{"compound": "orthorhombic Zn₈Ag₄Mg", "space_group": "#25", "method": "r2SCAN", "absorption cross section per unit volume of a small sphere in water from 400 to 700 nm [μm²/μm³]": 14, "absorption cross section per unit volume of a small sphere in water from 700 to 1350 nm [μm²/μm³]": 2.1}
{"compound": "Cs2PuTa3O12", "space_group": "R-3m", "method": "r2SCAN", "energy separation to the next valence band of the same spin [eV]": 0.00}
{"compound": "tetragonal Co₂TaMg", "space_group": "#123", "method": "r2SCAN", "interband ε2 at 0.5 eV": 9.2, "interband ε2 at 0.75 eV": 24, "interband ε2 at 1 eV": 25, "interband ε2 at 1.25 eV": 20, "interband ε2 at 1.5 eV": 16, "interband ε2 at 2 eV": 22}
{"compound": "rhombohedral Rh₃Ca₂SrO₈", "space_group": "#160", "method": "r2SCAN", "N(EF) [per eV per atom]": 0.085}
{"compound": "orthorhombic CuCaBaF₆", "space_group": "#74", "method": "r2SCAN", "density of states effective mass for electrons [m_e]": 25, "conduction band effective density of states Nc at room temperature [cm⁻³]": 3.1e+21, "gap to the next-higher conduction band in the same spin channel [eV]": 2.90, "hole DOS effective mass [m_e]": 23, "Nv at room temperature [cm⁻³]": 2.7e+21, "energy separation to the next valence band of the same spin [eV]": 0.76}
{"compound": "orthorhombic Ag₅Ca₆Ge", "space_group": "#65", "method": "r2SCAN", "absorption cross section per unit volume of a small sphere in water from 400 to 700 nm [μm²/μm³]": 41, "absorption cross section per unit volume of a small sphere in water from 700 to 1350 nm [μm²/μm³]": 5.0}
{"compound": "CaMn2As2", "space_group": "P-3m1", "method": "r2SCAN", "K0 [GPa]": 59}
{"compound": "monoclinic AlTeBr", "space_group": "#12", "method": "r2SCAN+rVV10", "mean atomic volume [Å³ per atom]": 33.2}
{"compound": "tetragonal SnGa₄Ag₃Ca₂", "space_group": "#115", "method": "r2SCAN", "ρλ figure of merit along the worst transport axis [×10⁻¹⁶ Ω m²]": 21.2}
{"compound": "monoclinic ZrHg₃S₂Cl₆", "space_group": "#14", "method": "r2SCAN+rVV10", "electric field gradient (EFG) Vzz at zirconium nuclei [×10²¹ V/m²]": 2.06, "asymmetry parameter of the electric field gradient at Zr": 0.31, "unsigned quadrupole coupling constant (QCC) of Zr [MHz]": 8.78, "highest Zr NQR frequency [MHz]": 2.59, "electric field gradient (EFG) Vzz at sulfur nuclei [×10²¹ V/m²]": -8.63, "asymmetry parameter of the electric field gradient at S": 0.15}
{"compound": "CaFeF6", "space_group": "P-1", "method": "r2SCAN+U", "Weiss temperature [K]": 1.6}
{"compound": "monoclinic RhTa₂Te₆", "space_group": "#12", "method": "r2SCAN+rVV10", "Rh 4d electron count per atom (filled states)": 8.4, "DOS-weighted average of E − EF over occupied Rh 4d states [eV]": -2.60, "Ta 5d electron count per atom (filled states)": 4.1, "DOS-weighted average of E − EF over occupied Ta 5d states [eV]": -2.33, "Te 5s electron count per atom (filled states)": 1.8, "DOS-weighted average of E − EF over occupied Te 5s states [eV]": -11.37}